Calculated properties

| formula | case | method | remark | result |
|---|---|---|---|---|
| AsH₃ adsorbed on F-terminated Si(100)-(2×1) with one F per dimer atom | undissociated, 0.85 molecules/nm² | HSE06-D3//r²SCAN+rVV10 | not checked against measurements | binding energy to the surface (negative if bound) -0.34 eV |
| atomic H adsorbed on α-cristobalite SiO2(101) with 4.9 Si-CH3 per nm² | coverage 0.61 per nm² | r²SCAN+rVV10 | not checked against measurements; at best metastable, as a reacted form is lower in r2SCAN+rVV10 | binding energy to the surface (negative if bound) -0.10 eV; adsorption energy relative to ½ H₂ 2.23 eV |
| adsorbed atomic sulfur on the pristine α-Al₂O₃(0001) surface | coverage of 0.73 nm⁻² | ωB97M-V//r²SCAN+rVV10 | not checked against measurements | binding energy to the surface (negative if bound) -1.89 eV |
| adsorbed H₂S on rutile TiO₂(110) after fluorination to 5.2 terminal plus 5.2 bridging F per nm² | undissociated, 0.87 molecules/nm² | rev-vdW-DF2//r²SCAN+rVV10 | not checked against measurements; the gap nearly closes, so it's sensitive to the cell and method; depends on the slab's thickness; the surface is metastable, as it has a lower form | binding energy to the surface (negative if bound) -0.21 eV |
| Rh(111) with adsorbed CH₃ | - | r²SCAN+rVV10//rev-vdW-DF2 | the same calculation in rev-vdW-DF2 missed its lab check; the slab's lower magnetic state isn't used | ΔE_ads (negative for stable adsorption) -2.13 eV; formation energy w.r.t. CH₄(g) + H₂(g) 0.21 eV |
| W(CO)₆ adsorbed on a bare NiSi(010) slab, Pnma convention with the shortest lattice constant along b | undissociated, 0.89 molecules/nm² | r²SCAN+rVV10 | not checked against measurements; the thin slab distorts; the surface is metastable, as it has a lower form; a bond of the surface opens | binding energy to the surface (negative if bound) -1.85 eV |
| CH₃CH₂CH₂CH₃ on Si-terminated Mo₃Si(110) | - | r²SCAN+rVV10//rev-vdW-DF2 | the same calculation in rev-vdW-DF2 missed its lab check | ΔE_ads (negative for stable adsorption) -0.44 eV; formation energy w.r.t. CH₄(g) + H₂(g) 1.78 eV |
| Mo(111) with adsorbed HCOOH | - | optB88-vdW//rev-vdW-DF2 | the same calculation in rev-vdW-DF2 missed its lab check | ΔE_ads (negative for stable adsorption) -1.77 eV; energy of formation from H₂O(g), CH₄(g) and H₂(g) 0.14 eV |
| aniline adsorbed on bare CoSi2(111), ending in a Si-Co-Si trilayer | undissociated, 0.91 molecules/nm² | rev-vdW-DF2 | not checked against measurements | binding energy to the surface (negative if bound) -1.09 eV |
| 2,2,6,6-tetramethyl-3,5-heptanedione (enol) adsorbed on 4H-SiC(0001), with one OH on each top Si atom | undissociated, 0.56 molecules/nm² | ωB97M-V//r²SCAN+rVV10 | not checked against measurements; an idealized termination | binding energy to the surface (negative if bound) -0.83 eV |
| Ru(0001) with adsorbed SiHF₃ | - | rev-vdW-DF2 | this method missed its lab check | ΔE_ads (negative for stable adsorption) -0.21 eV; energy of formation from HF(g), SiH₄(g) and H₂(g) -4.12 eV |
| tBuCOOH adsorbed on amorphous Si3N4 with 4.3 NH2 and 4.3 NH per nm² | undissociated, 0.86 molecules/nm² | ωB97M-V//r²SCAN+rVV10 | not checked against measurements; one small patch, and a learned potential made the glass; the surface is metastable, as it has a lower form | binding energy to the surface (negative if bound) -1.03 eV |
| HfCl4 adsorbed on hydroxylated monoclinic ZrO2(001), with 7.5 bridging OH per nm² | coverage 0.93 per nm², intact | r²SCAN+rVV10 | not checked against measurements | binding energy to the surface (negative if bound) -2.75 eV |
| tBuNH2 adsorbed on fluorinated monoclinic HfO2(-111), with 18.3 F per nm² | undissociated, 0.76 molecules/nm² | RPBE-D3//r²SCAN+rVV10 | not checked against measurements; the surface is metastable, as it has a lower form; a bond of the surface opens | binding energy to the surface (negative if bound) -1.01 eV |
| SiH₃CH₃ adsorbate on the silicon-terminated (112) face of tetragonal-phase MoSi₂ | - | rev-vdW-DF2 | this method missed its lab check | ΔE_ads (negative for stable adsorption) -0.32 eV; energy of formation from CH₄(g), SiH₄(g) and H₂(g) -0.07 eV |
| octafluorocyclobutane adsorbed on bare Cu(111) | coverage 1.14 per nm², intact | rev-vdW-DF2 | the same calculation in r2SCAN+rVV10 missed its lab check | binding energy to the surface (negative if bound) -0.26 eV |
| EtCOOH adsorbed on bare NiAl(110) | undissociated, 1.08 molecules/nm² | r²SCAN+rVV10 | this method missed its lab check | binding energy to the surface (negative if bound) -1.01 eV |
| BuSH adsorbed on bare Ir(111) | coverage 0.98 per nm², intact | rev-vdW-DF2 | the same calculation in r2SCAN+rVV10 missed its lab check | binding energy to the surface (negative if bound) -1.69 eV |
| O on the clean (001) surface of monoclinic WO₃ | coverage of 0.92 nm⁻² | r²SCAN+rVV10 | not checked against measurements | binding energy to the surface (negative if bound) -1.88 eV; adsorption energy relative to ½ O₂ 0.96 eV |
| TiCl₄ on the SrO-terminated, hydroxylated tetragonal SrTiO₃(001) surface (3.3 nm⁻² OH bridging two Sr atoms, 3.3 nm⁻² lattice OH) | undissociated, 0.83 molecules/nm² | RPBE-D3//r²SCAN+rVV10 | not checked against measurements; the real surface's reconstruction is left out; the surface is metastable, as it has a lower form; a bond of the surface opens | binding energy to the surface (negative if bound) -2.99 eV |
| Si₃H₈ adsorbate on PtSi(011) with Si termination, indexed with axes b < a < c | - | rev-vdW-DF2 | this method missed its lab check | ΔE_ads (negative for stable adsorption) -0.48 eV; formation energy w.r.t. SiH₄(g) + H₂(g) -0.33 eV |
| CH₃CHNCH₃/RhAl(110) with mixed Al/Rh termination | - | rev-vdW-DF2 | this method missed its lab check | ΔE_ads (negative for stable adsorption) -1.16 eV; energy of formation from CH₄(g), NH₃(g) and H₂(g) 2.30 eV |
| (3-aminopropyl)triethoxysilane adsorbed on TiN(111), with a full layer of O in the places of the next N, and H on one O in three | undissociated, 0.62 molecules/nm² | r²SCAN+rVV10 | not checked against measurements; an idealized termination; at best metastable, as a reacted form is lower in r2SCAN+rVV10 | binding energy to the surface (negative if bound) -1.90 eV |